DFT results

Er2CuGa [P4/mmm, #123]
functional: r2SCAN
atomic volume: 20.8 Å3/atom

SrGa2As2 [R-3m, #166]
functional: r²SCAN+rVV10
ρ: 5.19 g/cc
decomposition energy (negative if stable): 12 meV per atom
cohesive energy per atom: 3.60 eV per atom
measured: SrGa2As2 (monoclinic, P2/m): density = 5.175 g/cm³ (200 K, X-ray density)